Simulation summary

formula; symmetry; system; method; remark; isotropic ¹¹⁵In hyperfine coupling a [MHz]; axial ¹¹⁵In hyperfine coupling b (A∥ = a + 2b) [MHz]
cubic indium(III) oxide; -; nearest-neighbor Fᵢ–Fᵢ pair, charge -1, spin 1/2, about C1 symmetry, nucleus: In with 6 O at 2.12 to 2.26 Å, 2.26 Å from the atom with the most spin; PBEsol on HSE06 geometries; the isotropic part lacks core polarization; -73.6; -1.71
InGaZnO₄ (IGZO); P2/m, #10; Mn_Ga, Ga and Zn ordered in rows, charge +1, spin 3/2, about Cs symmetry, nucleus: In with 6 O at 2.15 to 2.33 Å, 3.65 Å from the atom with the most spin; HSE; the isotropic part lacks core polarization; 7.34; 0.96